Calculated properties

With rev-vdW-DF2, we obtain for the reaction CH3C(CH3)N* → CH3C(CH2)N* + H* on Ni/Si-terminated NiSi(010) (axes b < a < c) (remark: not checked against measurements) a ΔEr (each adsorbed species calculated separately) of -0.14 eV.
Calculations on an In atom (in C2H6In; bonded to 2 C, and to N and Ti of the surface) of the adsorbed product of the step InMe3 → InMe2* + Me* on clean (100) surface of TiN (surface coverage 0.86 nm⁻²) with r²SCAN+rVV10 (remark: the product may have lower forms) yield a d_min(In–C) of 2.25 Å, a largest bond length d(In–C) of 2.26 Å, a length of the In-N bond to the substrate of 2.45 Å, a length of the In-Ti bond to the substrate of 2.79 Å and a perpendicular height above the outermost heavy atom of the adsorbate-free substrate of 2.3 Å.
With HISS, we obtain for V_O + S near the interface of a-Al2O3 on a-InGaZnO4 (5.1 Å from interface 1 on the amorphous Al2O3 side) (remark: one site in one model; shallow levels aren't counted; the passivant doesn't stay bonded at the defect; the defect moves or rebonds away from this site; includes a wider rearrangement of the stack; a more oxidized form may be more stable) an equilibrium charge state for EF = E_VBM of a-InGaZnO4 of 6 e.
Calculations on an In atom (with a share of the trapped electrons; neighbours O at 2.09, 2.20, 2.31 and 2.32 Å; nearest metal In at 2.89 Å; 2.71 Å from the defect) at interstitial H (charge -1; as a hydroxyl; nearest metals Ga at 2.5 Å, In at 2.7 Å, In at 2.9 Å, In at 2.9 Å and In at 2.9 Å) in amorphous In-Ga-Zn-O (In:Ga:Zn = 10:1:1) with LAK on r²SCAN geometries (remark: such values missed their lab check, which had only other elements; a learned potential made the glass; metals trap two of the electrons, and in HSE06 such forms are almost never as stable as charge +1) yield an indium-115 quadrupolar coupling C_Q of -397 MHz and an asymmetry parameter η of the electric field gradient tensor of 0.18.
With optB88-vdW on rev-vdW-DF2 geometries, we obtain for an ordered monolayer of the amine C12H27N (R-NH2 → RNH2*, R = dodecyl) on (111) face of bare rhodium (areal density 5.36 nm⁻², 1-molecule supercell) (remark: not checked against measurements) a reaction energy per molecule relative to the uncoated surface and gas-phase molecules (negative = favorable) of -2.25 eV.
With PBEsol on r²SCAN geometries, we obtain for an extra Zr atom in amorphous Ir45Ta55 (relaxed from the largest voids, mean over sites) (remark: the same calculation in r2SCAN missed its lab check; a learned potential made the glass; single hops understate the barrier to diffusion) a lowest hopping barrier (single jump) of 1.46 eV.
With detailed balance with unit sticking on r²SCAN+rVV10//rev-vdW-DF2, we obtain for NiCp(NO) adsorbed on Al-terminated Ni2Al3(10-11) (remark: the same calculation in rev-vdW-DF2 missed its lab check on binding energies; some starts fell apart, so it may be short-lived) a log10 k_des (s⁻¹) at 200 °C of -20.9, a log10 k_des (s⁻¹) at 300 °C of -14.2 and a log10 k_des (s⁻¹) at 400 °C of -9.6.
With PBEsol (partly with r²SCAN force constants) + T-matrix and Boltzmann transport, we obtain for a Cu_i center in α-Al2O3 (defect charge +2, spin moment 1 μB, 1×10²⁰ defects per cm³, phonon-electron scattering not included) (remark: the same calculation in r2SCAN missed its lab check on dopants that give free carriers; the defect's scattering is probably a little low; leaves out scattering by the defect's spin or reorientation; sensitive to a small gap between the defect's levels) a mean defect-induced phonon scattering rate at 2 THz of 4.7 ns⁻¹, a mean defect-induced phonon scattering rate at 3 THz of 33 ns⁻¹, a mean defect-induced phonon scattering rate at 4 THz of 160 ns⁻¹, a mean defect-induced phonon scattering rate at 6 THz of 210 ns⁻¹, a mean defect-induced phonon scattering rate at 8 THz of 190 ns⁻¹ and a mean defect-induced phonon scattering rate at 12 THz of 200 ns⁻¹.
Calculations on a Zr atom (bonded to 6 O at 2.07 to 2.53 Å and 1 H at 2.31 Å; bonded to the added H; 2.5 Å into the orthorhombic Hf0.5Zr0.5O2 from the electrode's outer plane that the polarization points away from) at interstitial H (1.5 Å into the orthorhombic Hf0.5Zr0.5O2 from the electrode's outer plane that the polarization points away from) in a stack of o-phase Hf0.5Zr0.5O2 with W(001) top and bottom electrodes with LAK ΔSCF on r²SCAN geometries (remark: atoms' shifts narrowly missed their lab check; one small model of the interface; a final state screened by an electron from the metal, up to 1 eV under the poorly screened one; the oxide's binding energies are probably too high) yield a Zr 3d XPS binding energy difference (solid vs. Fermi level minus gas-phase ZrF4 vs. vacuum level) of -9.69 eV.
With rev-vdW-DF2, we obtain for migration of the O atom deeper into ZrSi2 at its Si-terminated (021) surface (axes c < a < b, the most weakly bound atom of an adsorbed layer of 4.9 O atoms/nm² (3 per cell), with the others left on the surface, from its most stable site up to 2.58 Å deep to that 2.58 to 5.16 Å deep) (remark: not checked against measurements) an overall classical barrier height (ZPE excluded) of 1.25 eV, a ΔE_ZPE (transition state minus initial state) of -0.02 eV and a rate prefactor ν at 300 °C of 7.3e+12 s⁻¹.
With binary-encounter-Bethe (BEB) theory on G0W0 levels//ωB97X-D3(BJ), we obtain for gaseous Si(NHSiMe3) (name: (trimethylsilylamido)silicon) (remark: not checked against measurements) an electron-impact TICS at 50 eV of 19.0 Å², an electron-impact TICS at 70 eV of 19.4 Å², an electron-impact TICS at 100 eV of 18.4 Å², an electron-impact TICS at 200 eV of 14.0 Å², an electron-impact TICS at 500 eV of 7.97 Å² and an electron-impact TICS at 1000 eV of 4.76 Å².
With HSE06+rVV10 on r²SCAN+rVV10 geometries, we obtain for one K atom on free-standing single-layer 1T-PtSe2 with one Pt atom removed (remark: the same calculation in r2SCAN+rVV10 missed its lab check) an energy change from an adatom on the pristine sheet to the transition state for crossing the sheet of 0.41 eV.
With DFT (r2SCAN), we obtain for amorphous HfAl2O5 with one added W atom (charge state q = +4, lowest-energy site per supercell, averaged over supercells) (remark: this method missed its lab check; a learned potential made the glass) a distance between W and the closest atom of 1.81 Å.
With hybrid DFT (HSE06), we obtain for a Ga vacancy near the interface of SiO2 on GaN(1-100) (0.6 Å into the GaN from interface 2, at a site bonded to 3 N + 1 O) (remark: one site in one model; one charge is only metastable; includes a wider rearrangement of the stack; not converged with the cell's size; this method missed its lab check; includes rebonding) an ε_vert(-1→0) − E_VBM(GaN) of 2.18 eV, a reorganization energy in the final charge state, q = -1 → 0 of 1.18 eV and a mass-weighted displacement ΔQ between charge states 0 and -1 of 3.4 amu^½ Å.
Calculations on the bound Cl–vacancy pair, with the vacancy on the Si site, in cubic Ni3Si (Pm-3m) (Cl coordinated by 12 Ni) with DFT (r2SCAN) (remark: not checked against measurements; the small cell strains the interstitial, raising its energy) yield a ZPE-uncorrected E_bind(Cl_i–vacancy) with attraction taken as positive of 5.74 eV and a binding energy Eb between the vacancy and the Cl interstitial (zero-point vibrations included, positive if binding is favourable) of 5.79 eV.
Calculations on an H atom (neighbours Zn at 1.58 Å (which has 3 O), Ga at 1.79 Å (4 O); nearest O at 2.39 and 2.56 Å) at an O vacancy with one H 3.1 Å away (charge 0; as H on metal; the missing O was bonded to 1 In, 1 Ga and 2 Zn; the metals nearest to the vacant site are Zn at 1.9 Å, In at 2.2 Å, In at 2.4 Å, Ga at 2.7 Å and Ga at 3.4 Å) in amorphous In-Ga-Zn-O (In:Ga:Zn = 4:2:3) with HSE06 on r²SCAN geometries (remark: not checked against measurements; a learned potential made the glass; it may ionize in a larger cell; this form is never the stable one in HSE06) yield a one-third of the trace of the ¹H hyperfine tensor of 17.2 MHz, a principal value of A(¹H) with the smallest magnitude of 15.7 MHz, a ¹H hyperfine coupling tensor principal component (intermediate in magnitude) of 15.9 MHz and a ¹H hyperfine interaction along the principal axis of strongest coupling of 20.0 MHz.
Calculations on the oxygen-vacancy–hydrogen complex near the interface of Al2O3-capped cation-terminated In0.5Ga0.5As(001) (0.1 Å from interface 1 into the In0.5Ga0.5As, whose upper (001) face is cation-terminated and abuts Al2O3) with HISS (remark: one site in one model; the passivant doesn't stay bonded at the defect; not checked against measurements) yield an energy change upon passivation, with atoms supplied by or released as H2 molecules and the Fermi energy at the center of the In0.5Ga0.5As bandgap (negative when exothermic) of -0.19 eV.
Calculations on scandium diffusion by exchange with a vacancy in cubic TaC (Fm-3m) (occupying the Ta lattice site, associated with a missing Ta atom) with RPBE on r²SCAN geometries (remark: not checked against measurements; a saddle isn't fully relaxed; activation energies built on it missed their lab check) yield an activation energy for migration in three dimensions of 5.42 eV and a maximum saddle-point energy of the dopant-moving jumps, with the lowest dopant–vacancy pair as zero of 4.55 eV.
Calculations on the reactant complex of the gas-phase abstraction Ir(EtCp)(CO)2 + CH3 → Ir(cyclo[C(CHCH3)CHCHCHCH])(CO)2 + CH4 (doublet spin state) with ωB97X-D3(BJ) yield a r(C–H) of the scissile bond of 1.10 Å, a bond order (Mayer) of the C–H bond broken on going from reactants to products of 0.94, a carbon–hydrogen distance for the bond that the reaction forms of 2.92 Å and a C–H Mayer BO (bond made in the reaction) of 0.00.
Calculations on an adsorbed Zn4 cluster on fully H-capped 4H-SiC(0001) (one Si–H bond per top-layer Si) (putative global minimum, unreacted with the surface) with DFT-PBEsol (remark: the same calculation in r2SCAN+rVV10 missed its lab check; a larger cell may hold a lower, longer shape) yield an energy per atom to break the cluster up completely into isolated adatoms on the surface of 0.38 eV, a reaction energy for cluster(N) → cluster(N−1) + isolated adatom, all adsorbed of 0.79 eV, a formation energy per metal atom (reference: bulk metal) of 1.16 eV, an average binding energy per atom of the supported cluster, free-atom reference (positive = bound) of 0.42 eV and a ΔE of fission into supported clusters of size 2 and 2 of 1.17 eV.
Calculations on the Ti_Si-C_Si complex in beta-Si3N4 (charge -1, spin 1/2, about Cs symmetry, nucleus: Si with 4 N at 1.68 to 1.76 Å, 3.01 Å from the atom with the most spin, mean of 2 alike) with DD-PBE0 on HSE06 geometries (remark: the isotropic part lacks core polarization) yield a ²⁹Si isotropic hyperfine coupling constant of -8.88 MHz and a ²⁹Si dipolar hyperfine coupling T (A∥ = a_iso + 2T) of 0.42 MHz.
With r²SCAN ΔSCF on HSE06 geometries, we obtain for an O atom (bonded to 1 Si at 1.60 Å and 1 Al at 1.68 Å with an angle of 121°; bonded to the added Al; 4.3 Å into the amorphous SiO2 from the interface) at a Si dangling bond (backed by three O) with Al in place of the Si (charge 0; 3.2 Å into the amorphous SiO2 from the interface) in a stack of SiO2 on Si(001) (remark: atoms' shifts narrowly missed their lab check; one small model of the interface) an O 1s CLS vs. mean BE inside defect-free a-SiO2 of -0.75 eV.
Calculations on S on O's site next to a vacancy of Si in α-quartz SiO2 (P3221) (charge +1, spin 1/2, about C1 symmetry, nucleus: O with 1 Si at 1.59 Å, 2.07 Å from the atom with the most spin) with r²SCAN on HSE06 geometries (remark: this charge is never the stable one; the sign means little, as η is near 1) yield a CQ(¹⁷O) of -5.04 MHz.
Calculations on a Ga atom (bonded to 4 O at 1.82 to 1.88 Å) (the higher in coupling of 2 such) in a-Ga-Zn-O (cation ratio Ga:Zn = 1:1) (quenched structure 7, no defects) with DFT (r2SCAN) (remark: such values missed their lab check; a learned potential made the glass) yield a ⁷¹Ga quadrupolar coupling constant C_Q of 24.5 MHz and an asymmetry parameter η of the electric field gradient tensor of 0.31.
Calculations on an unsupported 6-cation-layer (111) slab cleaved from ferroelectric o-HfO2 (Pca21) (1×2 slab, polar direction c, coverage of 2 OH⁻ (positive face) and 2 H⁺ (negative face) per 90 Å² cell, 1 substitutional Si per cell on the Hf sublattice in the positive face's first cation plane) with r²SCAN+rVV10 (remark: not checked against measurements) yield a mean Si ECoN of 3.9, an average Si bond length of 1.638 Å, an average Bader charge on the silicon atoms of 3.20 e and a change in bond vectors far from the dopant atoms (mean) of 0.01 Å.
With DFT (r2SCAN), we obtain for Ti on Mo's site next to interstitial H in 2H-MoS2 (P63/mmc) (2H polytype, at the measured lattice, charge -1, Cs symmetry, local vibrational mode: the 3rd highest of 3, a bend or wag of H across its bond to S) (remark: the structure may be metastable in r2SCAN) a fractional contribution of the defect's hydrogen atom to the kinetic energy of the mode of 0.83, a fractional contribution to the kinetic energy of the mode from one sulfur atom located 1.35 Å from the defect hydrogen of 0.13 and an angle between the c axis and the displacement of the defect H atom of 90 degrees.
Calculations on an Ir_Al center in cubic ordered AlSb0.75As0.25 (P-43m) (alloy with ordered site occupancies) with hybrid DFT (HSE06) yield a lower end of the stable charge-state range of -1 e.
Calculations on a Co_Ti center in anatase TiO2 (I41/amd) (total magnetic moment 3 μB for q = +2 and 2 μB for q = +1, metastable configuration at q = +2) with HISS + one-dimensional multiphonon theory with HSE06 coupling (remark: the same atoms are lower as another defect; the host also self-traps holes; such values missed their lab check badly, and real capture can be far faster) yield a direct NMP hole capture cross section, 300 K, charge state +1 of 1.1e-15 cm².
With r²SCAN+rVV10, we obtain for the band of the symmetric C-H stretch of CH3 bonded to C (2 modes per cell) at the reacting site after the step Ru(dmbd)(CO)3 → Ru(dmbd)(CO)2* + CO* (dmbd = 2,3-dimethylbutadiene) on clean (110) surface of tungsten (A_cell = 1.1 nm²) (remark: the product may have lower forms) an average length of the stretching bonds of 1.096 Å and a Cartesian harmonic force constant k coupling the two atoms along their bond of 28.9 eV/Å².
Calculations on Ia-3 In2O3 containing 1.9×10²¹ P atoms/cm³ in place of 6.25% of the In atoms (dopants neutral and periodically repeated, 6-fold coordinated by O, cell held at the undoped r2SCAN lattice, Wyckoff site symmetry 2) with DFT (r2SCAN) (remark: the same calculation in HSE06 missed its lab check; the host is distorted throughout the cell) yield a change in the electron optical mass on including SOC (rigid bands of the undoped host filled with as many electrons) of 0.0 %.
Calculations on the reaction Ir(C2H4)2(acac)* → Ir(C2H4)(acac)* + C2H4* on Ir(111) precovered with 5.6 NH per nm² (1.61 nm² cell, acac: acetylacetonate) with optB88-vdW//rev-vdW-DF2 (remark: the same calculation in rev-vdW-DF2 missed its lab check on clean surfaces' barriers; the layer has a lower arrangement that the search missed; the layer rearranges into a higher form than its reference, and a lower one may exist; the search may have missed a lower arrangement of the layer; any barrier to entering the layer is left out) yield a transition-state level on the energy profile, with the gas-phase reactant as zero of -0.43 eV.
With r²SCAN+rVV10, we obtain for the reaction Ge-S + HBr → Ge-Br + H-S of one molecule with one Ge-S bond in GeS2 (amorphous) (attack at the Ge of one GeS4 unit, 2.21 Å bond taken as typical, leaving S shared by 2 Ge with a bridging angle of 98°) (remark: this method missed its lab check on reaction energies; a learned potential made the glass; other bonds change too) a free energy change of the reaction at 25 °C with every gaseous species at 1 bar of 0.43 eV, a free energy change of the reaction at 400 °C with every gaseous species at 1 bar of 0.97 eV and a free energy change of the reaction at 900 °C with every gaseous species at 1 bar of 1.64 eV.